r2SCAN + spin-orbit coupling run on YHSe in P-6m2, electrons finished: maximum power factor per unit relaxation time (PF/τ) at 300 K = 8.3 ×10¹⁰ W/(m K² s), maximum power factor per unit relaxation time (PF/τ) at 600 K = 42 ×10¹⁰ W/(m K² s), maximum power factor per unit relaxation time (PF/τ) at 900 K = 87 ×10¹⁰ W/(m K² s)